First-principles data

Compound, Space group, Theory, Result, experiment
Zr4SiC2S, P-6m2, r2SCAN, width of the hyperbolic frequency range 0.00 eV; mean imaginary dielectric constant ε₂ due to interband transitions at wavelengths of 800 to 2500 nm 30, -
Rh5InAl4, P4/mmm, r2SCAN, bulk modulus 201 GPa, -
Cu2Si2As3P, C2, r2SCAN, cell volume per atom 19.6 Å^3/atom, -
Ba6Co5O15, P1, r2SCAN+U, electron DOS mass m_de 15 m0; effective conduction band density of states (300 K) 1.4e+21 cm⁻³; energy offset of the next same-spin conduction band 0.20 eV; separation between the spin-up and spin-down conduction band minima 0.13 eV; effective mass of holes 5.4 m0; hole density-of-states effective mass 3.2 m0, -
CuClF4, P2/c, r2SCAN+rVV10, "Cu 3d PDOS per atom integrated over occupied states 8.8; copper 3d band centre (filled states only, valence band top at zero) -3.98 eV; Cl 3p PDOS per atom integrated over occupied states 4.4; chlorine 3p band centre (filled states only, valence band top at zero) -1.69 eV; F 2p PDOS per atom integrated over occupied states 5.5; fluorine 2p band centre (filled states only, valence band top at zero) -3.72 eV", -
C9H9BrN2O4, P-1, r2SCAN+rVV10, modulus of elasticity in shear 3.5 GPa; E-modulus 9.8 GPa; Poisson coefficient 0.38; crystal density 1.87 g/cm3; bulk modulus 10.2 GPa; universal elastic anisotropy index 8.8, -
green phase Lu-211, -, HSE06, size of the largest magnetic moment inside any copper atomic sphere 0.71 Bohr magnetons, -
ScPd4Pt, Cmmm, r2SCAN, bulk modulus 178 GPa, -
C13H17ClN4O4, P2_1, r2SCAN+rVV10, "C 2p PDOS per atom integrated over occupied states 2.6; carbon 2p band centre (filled states only, valence band top at zero) -5.32 eV; H 1s PDOS per atom integrated over occupied states 0.7; hydrogen 1s band centre (filled states only, valence band top at zero) -5.37 eV; O 2p PDOS per atom integrated over occupied states 4.7; oxygen 2p band centre (filled states only, valence band top at zero) -3.55 eV", -
Rb8Sb2Se, Immm, r2SCAN+rVV10, "Se 4p PDOS per atom integrated over occupied states 5.4; selenium 4p band centre (filled states only, valence band top at zero) -1.93 eV", -
CaAl3Ge, I4mm, r2SCAN, intraband plasma frequency 5.47 eV; rms electron group velocity at E_F 6.91 ×10⁵ m/s; ρ·λ 12.5 ×10⁻¹⁶ Ω m²; smallest principal plasma frequency 4.46 eV; highest plasma frequency ω_p in any direction 5.91 eV; figure of merit ρλ along the optimal transport axis 11.5 ×10⁻¹⁶ Ω m², -
TaV5Mo2, I4/mmm, r2SCAN, real relative permittivity (n² − k²) at 633 nm -0.61; Im(ε) at 633 nm 25, -
BaLa3Mg4, Pmmm, r2SCAN, g(E_F) 0.96 per eV per atom, -
Sc2IrGa2 intermetallic, P4/mbm, r2SCAN, "ε″ (interband, 3 eV) 14; ε″ (interband, 5 eV) 6.4", -
CsBiTeO6, P312, r2SCAN, average Bader charge of Cs 0.93 e; average Bader charge of Bi 2.60 e; average Bader charge of Te 3.35 e; average Bader charge of O -1.15 e, -
CsAlSbH, R3m, r2SCAN+rVV10, nearest-neighbour bond length d(Al–H) 1.65 Å; nearest-neighbour bond length d(Al–Sb) 2.70 Å; nearest-neighbour bond length d(Cs–H) 2.93 Å, -
rubidium copper mercury fluoride Rb3Cu2HgF9, C2, r2SCAN+U, "Rb 4p PDOS per atom integrated over occupied states 6.0; rubidium 4p band centre (filled states only, valence band top at zero) -8.30 eV; Cu 3d PDOS per atom integrated over occupied states 9.1; copper 3d band centre (filled states only, valence band top at zero) -3.03 eV; Hg 5d PDOS per atom integrated over occupied states 9.9; mercury 5d band centre (filled states only, valence band top at zero) -4.49 eV", -
Co5Ir intermetallic, C2/m, r2SCAN, C46 -3.5 GPa, -
strontium zinc fluoride SrZnF4, P2_1/c, r2SCAN, C46 -5.7 GPa, -
potassium cobalt selenide KCo2Se2, I4/mmm, GW (G₀W₀@r2SCAN), computed bandgap 0.59 eV, -
FeNi intermetallic, C2/m, r2SCAN, Fe atomic magnetic moment μ(Fe) 2.97 Bohr magnetons; Ni atomic magnetic moment μ(Ni) 0.79 Bohr magnetons, "Fe0.5Ni0.5 (alloy, Fm-3m): ordered moment = 2.6 μB (for Fe, neutron diffraction and magnetometry), ordered moment = 0.67 μB (for Ni, neutron diffraction and magnetometry)"
KBa2TcO6, P21/c, r2SCAN shifted to the HSE06 gap, long-wavelength limit of the optical refractive index n_∞ 2.25; electronic dielectric constant 5.07; index of refraction at 589 nm 2.45; Δn (long-wavelength limit) 0.025; Δn(589 nm) 0.031; absorption threshold for vertical transitions at α = 1 μm⁻¹ 2.85 eV, -
Mg2CrO4, C2/c, r2SCAN+U, chromium electric field gradient (V_zz) 7.81 ×10²¹ V/m²; quadrupole asymmetry parameter for chromium 0.68; unsigned quadrupole coupling constant (QCC) of Cr 28.3 MHz; frequency of the uppermost Cr NQR line 15.2 MHz, -
Y2RuRhZn intermetallic, Imm2, r2SCAN, rhodium electric field gradient (V_zz) -12.8 ×10²¹ V/m²; quadrupole asymmetry parameter for rhodium 0.71; zinc electric field gradient (V_zz) 9.08 ×10²¹ V/m²; quadrupole asymmetry parameter for zinc 0.46; unsigned quadrupole coupling constant (QCC) of Zn 26.8 MHz; frequency of the uppermost Zn NQR line 7.74 MHz, -